Task: estimate the rev-vdW-DF2 result for Ru(tmm)(CO)3 adsorbed on Ru(0001) precovered with 7.5 NH per nm² (1.59 nm² cell, tmm: trimethylenemethane).
Answer: C–H bond distance in the adsorbate 1.16 Å and d_max(C-O) within the adsorbate 1.26 Å

Q: What does rev-vdW-DF2 give for CH₃F on Al/Co-terminated CoAl(110)?
A: The C–H bond distance in the adsorbate is 1.10 Å and the C–F bond distance in the adsorbate is 1.42 Å.

Q: What does rev-vdW-DF2 give for Sc(CH3)Br2 adsorbed on Al/Sc-terminated Al3Sc(111)?
A: The C–H bond distance in the adsorbate is 1.11 Å.